Calculated properties

- Ba2 Bi1 Pd4 Sn3 [#115]: DFT-r2SCAN E_f -0.73 eV atom⁻¹
- CaLa2Se4 [P2/m]: r²SCAN+rVV10 E_f -2.23 eV atom⁻¹